DFT results

r2SCAN with HSE06 band edges run on ordered In0.125Al0.875N (Cm), Ir substitutional on In (Ir_In), ordered alloy, Δμ_Ir = -1.17 eV and Δμ_In = 0 eV relative to the elemental phases (remark: not checked against measurements) finished: charge-state +2 formation energy (EF at the VB maximum) = 1.11 eV, charge-state +1 formation energy (EF at the VB maximum) = 2.83 eV, charge-state 0 formation energy (EF at the VB maximum) = 5.27 eV, charge-state -1 formation energy (EF at the VB maximum) = 8.37 eV, charge-state -2 formation energy (EF at the VB maximum) = 12.47 eV, E_form (EF at midgap) = 5.09 eV
r2SCAN+rVV10 with HSE06 band edges run on BiSbTe3 (P2/m), vanadium (V, which isn't a vacancy) on Bi's site, an ordered alloy, in the growth that favours it most, with chemical potentials relative to the elements of -1.22 eV for V and -0.34 eV for Bi (remark: an unsure finite-size correction; the defect may not keep this charge in a larger cell; not checked against measurements) finished: charge-state +1 formation energy (EF at the VB maximum) = 0.81 eV